DFT results

PBEsol on r2SCAN geometries run on orthorhombic titanium disilicide (#63), point defect Pt_Si, lowest-energy inequivalent site, rich limits bounded by the elemental phases or spontaneous vacancy formation, competing compounds not considered (remark: not checked against measurements) finished: Pt impurity formation energy in the Ti-rich limit, referenced to bulk Pt = -1.77 eV, Pt impurity formation energy in the Si-rich limit, referenced to bulk Pt = -0.76 eV
optB86b-vdW on r2SCAN geometries run on RuSi (Pm-3m), Li on Si's site (remark: not checked against measurements; may not be converged with the cell's size) finished: dissolution energy of Li with elemental bulk Li and Si as reference states = -0.70 eV
PBEsol on r2SCAN geometries run on hexagonal tantalum nitride (#189), point defect Li_i (remark: not checked against measurements; may not be converged with the cell's size) finished: dissolution energy of Li, referenced to bulk Li = 4.70 eV
r2SCAN on r2SCAN+rVV10 geometries run on a-GeSe2, one HF molecule, lowest-energy site in one cell, centered 3.03 Å from the nearest atom of the pristine glass, shortest contact H–Se 2.18 Å (remark: not checked against measurements; a learned potential made the glass) finished: binding energy of the dissolved species in the host (free gas as zero, negative if bound) = -0.43 eV
r2SCAN run on cubic titanium carbide (#225), point defect Ge_C, chemical potentials bounded by the elemental phases or spontaneous vacancy formation, competing compounds not considered (remark: not checked against measurements) finished: Ge impurity formation energy in the Ti-rich limit, referenced to bulk Ge = 2.96 eV, Ge impurity formation energy in the C-rich limit, referenced to bulk Ge = 3.76 eV
RPBE on r2SCAN geometries run on RuTi (Pm-3m), Re on Ti's site (remark: not checked against measurements; may not be converged with the cell's size) finished: dissolution energy of Re with elemental bulk Re and Ti as reference states = 2.34 eV
optB86b-vdW on r2SCAN geometries run on cubic rhodium aluminide (#221), point defect Fe_Al (remark: not checked against measurements) finished: dissolution energy of Fe with elemental bulk Fe and Al as reference states = 1.91 eV
RPBE on r2SCAN geometries run on hexagonal zirconium (#194), point defect Re_Zr (remark: not checked against measurements) finished: dissolution energy of Re, referenced to bulk Re = 0.89 eV
PBEsol on rescaled r2SCAN geometries run on ZrB2 (P6/mmm), interstitial F, most stable site, F next to 3 Zr and 8 B, F taken from HF with release of H2 (remark: not checked against measurements) finished: energy of solution ΔE_sol (ZPE not included) = 5.70 eV, ZPE-corrected solution energy (ZPE from r2SCAN) = 5.68 eV
optB86b-vdW on r2SCAN geometries run on Ti2AlC (P63/mmc), interstitial Na (remark: not checked against measurements; a structure wasn't relaxed in its final electronic state; it pushes an atom of Al off its site) finished: dissolution energy of Na, referenced to bulk Na = 3.46 eV
PBEsol on r2SCAN geometries run on hexagonal niobium disilicide (#180), point defect Sc_Si, chemical potentials bounded by the elemental phases or spontaneous vacancy formation, competing compounds not considered (remark: not checked against measurements) finished: Sc impurity formation energy in the Nb-rich limit, referenced to bulk Sc = 0.50 eV, Sc impurity formation energy in the Si-rich limit, referenced to bulk Sc = 1.49 eV
r2SCAN+rVV10 on r2SCAN geometries run on H-free amorphous silicon oxycarbide (9% C) with one extra Co atom, charge state q = +1, electron chemical potential at midgap, average over the cells' most stable sites (remark: not checked against measurements; the glass is a bond-switching model) finished: E_sol (ref. bulk Co) = 2.53 eV, solution energy with a gas-phase Co atom as reference = -2.36 eV
r2SCAN run on trigonal divanadium nitride (#162), point defect In_i (remark: not checked against measurements) finished: dissolution energy of In, referenced to bulk In = 7.55 eV
r2SCAN run on hexagonal palladium silicide (#189), point defect Ca_Si, most stable of the symmetry-inequivalent sites (remark: not checked against measurements) finished: dissolution energy of Ca with elemental bulk Ca and Si as reference states = 0.77 eV
PBEsol on r2SCAN geometries run on TiAl₃ (I4/mmm, #139), Bi at the Al position, most favorable crystallographically distinct site, rich conditions limited only by the pure elements or spontaneous vacancies, no other intermetallics or compounds included (remark: not checked against measurements) finished: Bi impurity formation energy in the Ti-rich limit, referenced to bulk Bi = 0.57 eV, Bi impurity formation energy in the Al-rich limit, referenced to bulk Bi = 1.11 eV
RPBE on r2SCAN geometries run on cubic niobium carbide (#225), point defect Y_Nb (remark: not checked against measurements; the ideal crystal is unstable in this method) finished: dissolution energy of Y with elemental bulk Y and Nb as reference states = 0.82 eV